First-principles data

GLLB-SC gives BaAg2HfTe4 (Cmm2) (at 4 GPa) an electron band mass of 0.32 m_0.
WC gives zinc-blende GeC (F-43m) (-2.25% biaxial strain in the (110) plane, other dimensions held) an electron band mass of 0.32 m_0.
r2SCAN gives In3Al2Sb5 (C2) an electron band mass of 0.05 m_0.
PBE gives Pb$_2$BiNbO$_6$ (Amm2, #38) (under biaxial strain of -3% in the (010) plane, other dimensions fixed) an electron band mass of 0.59 m_0.